TiSnSe4 (space group Imm2) by r²SCAN+rVV10 -> hole mass (harmonic mean over directions) 0.470 m_e
Hf<sub>2</sub>Pt<sub>2</sub>S<sub>3</sub>Se<sub>5</sub> (space group No. 156) by GLLB-SC -> hole mass (harmonic mean over directions) 1.684 m_e
SnPtS4 (space group P3m1), -3% biaxial strain in the (0001) plane, other dimensions held by r²SCAN+rVV10 -> hole mass (harmonic mean over directions) 1.291 m_e, energy relative to the unstrained cell 27.41 meV/atom, mean in-plane stress, positive in tension -7.236 GPa
C<sub>8</sub>H<sub>5</sub>ClN<sub>4</sub> (space group No. 2), +0.5% biaxial strain in the (001) plane by r²SCAN+D3(BJ) -> hole mass (harmonic mean over directions) 2.118 m_e, energy relative to the unstrained cell 0.006 meV/atom, mean in-plane stress, positive in tension 0.086 GPa
AlAs<sub>3</sub>Ga<sub>5</sub>P<sub>3</sub> (space group No. 156) by r²SCAN-L -> hole mass (harmonic mean over directions) 0.210 m_e
C<sub>22</sub>H<sub>12</sub>N<sub>2</sub>O<sub>2</sub>S (space group No. 2) by HSE06+D3(BJ) (remark: doubtful) -> hole mass (harmonic mean over directions) 5.904 m_e
BiSbO4 (space group I41/amd) by LAK -> hole mass (harmonic mean over directions) 0.756 m_e
α-F<sub>2</sub>Kr (space group No. 139), at 0.5 GPa by r²SCAN+D3(BJ) (remark: doubtful) -> hole mass (harmonic mean over directions) 2.901 m_e
CH<sub>3</sub>N<sub>3</sub>O<sub>2</sub>Se (space group No. 2) by r²SCAN+D3(BJ) -> hole mass (harmonic mean over directions) 3.771 m_e
Hf<sub>4</sub>SSe<sub>9</sub>Ti (space group No. 8) by optB88-vdW (remark: doubtful: the gap is so narrow that the bands may be inverted) -> hole mass (harmonic mean over directions) 0.233 m_e
cubic InP (space group No. 216), +6.75% shear strain between [001] and [110] by TASK -> hole mass (harmonic mean over directions) 0.239 m_e [measured: unstrained InP (F-43m): hole mass 0.4 m_e (averaged)]
O<sub>8</sub>Si<sub>3</sub>Sn (space group No. 71) by PBEsol -> hole mass (harmonic mean over directions) 1.315 m_e
Br<sub>4</sub>OW (space group No. 79), -0.75% biaxial strain in the (001) plane by LDA (remark: doubtful) -> hole mass (harmonic mean over directions) 0.405 m_e, energy relative to the unstrained cell 0.457 meV/atom, mean in-plane stress, positive in tension -0.363 GPa
B<sub>3</sub>CsS<sub>5</sub> (space group No. 1) by r²SCAN-L (remark: doubtful) -> hole mass (harmonic mean over directions) 2.404 m_e
LiSr2AuO4 (space group P4/mmm), +2% biaxial strain in the (001) plane, other dimensions held by r2SCAN -> hole mass (harmonic mean over directions) 1.390 m_e, energy relative to the unstrained cell 9.453 meV/atom, mean in-plane stress, positive in tension 5.444 GPa
Br<sub>4</sub>InNa<sub>2</sub>Tl (space group No. 74) by r2SCAN (remark: doubtful) -> hole mass (harmonic mean over directions) 1.823 m_e
Al<sub>3</sub>InP<sub>3</sub>Sb (space group No. 25) by rev-vdW-DF2 (remark: doubtful) -> hole mass (harmonic mean over directions) 0.245 m_e
CsGeO6Cl (space group P312), +1.6% uniaxial strain along [11-20], other dimensions held by optB88-vdW (remark: doubtful) -> hole mass (harmonic mean over directions) 6.155 m_e
La2ScAlO6 (space group P-6m2) by r2SCAN -> hole mass (harmonic mean over directions) 1.523 m_e
C4H6N2Se2Ge (space group Pmmn) by r2SCAN (remark: doubtful) -> hole mass (harmonic mean over directions) 1.343 m_e
SSe<sub>2</sub>Y<sub>2</sub> (space group No. 160) by vdW-DF2 -> hole mass (harmonic mean over directions) 1.111 m_e, shear modulus (Hill average) 13.83 GPa, Young's modulus (Hill average) 35.72 GPa, elastic constant C11 82.52 GPa, elastic constant C12 24.99 GPa
trigonal Ge<sub>4</sub>Sb<sub>2</sub>Te<sub>7</sub> by r²SCAN+rVV10 -> hole mass (harmonic mean over directions) 0.051 m_e
CaGeO<sub>8</sub>Se<sub>2</sub> (space group No. 166) by EV93 -> hole mass (harmonic mean over directions) 1.541 m_e
Pb<sub>7</sub>STe<sub>6</sub> (space group No. 12), +1% biaxial strain in the (001) plane by r2SCAN (remark: doubtful) -> hole mass (harmonic mean over directions) 0.140 m_e
Sr3NiNb2O9 (space group P-3m1) by optB88-vdW -> hole mass (harmonic mean over directions) 1.119 m_e, largest spin moment on one atom 1.553 μB
C<sub>7</sub>H<sub>5</sub>P (space group No. 7) by HISS+SOC (remark: doubtful) -> hole mass (harmonic mean over directions) 2.263 m_e
stannite-type CuInMn<sub>2</sub>Se<sub>4</sub> (space group No. 121), +0.5% uniaxial strain along [110] by PBEsol -> hole mass (harmonic mean over directions) 2.746 m_e, largest spin moment on one atom 4.004 μB, energy relative to the unstrained cell 0.086 meV/atom, uniaxial stress, positive in tension 0.237 GPa
HLi<sub>2</sub>S<sub>4</sub>Sb (space group No. 1) by GAM (remark: doubtful) -> hole mass (harmonic mean over directions) 1.813 m_e
Hg<sub>2</sub>MgTe<sub>6</sub>Zn<sub>3</sub> (space group No. 5), +1.6% biaxial strain in the (001) plane by PBEsol -> hole mass (harmonic mean over directions) 0.126 m_e, energy relative to the unstrained cell 2.338 meV/atom, mean in-plane stress, positive in tension 0.757 GPa
B<sub>7</sub>N<sub>4</sub>P<sub>3</sub> (space group No. 119), +3% uniaxial strain along [100] by r2SCAN -> hole mass (harmonic mean over directions) 0.339 m_e, energy relative to the unstrained cell 11.41 meV/atom, uniaxial stress, positive in tension 14.89 GPa
BBa<sub>2</sub>BrO<sub>3</sub> (space group No. 150) by vdW-DF3-opt2 (remark: doubtful) -> hole mass (harmonic mean over directions) 4.847 m_e
BePbSSe (space group No. 8) by r2SCAN -> hole mass (harmonic mean over directions) 0.611 m_e